Ba₈Bi₁₅SbO₄₈ (space group P312) by r²SCAN => net magnetization 0.00 μB/atom